MgGa2SnO6 (R3) by DFT (r2SCAN) -> electron effective mass 0.27 m_0
KCl3 (R-3m) by DFT (r2SCAN) -> atomic volume 39.0 Å^3/atom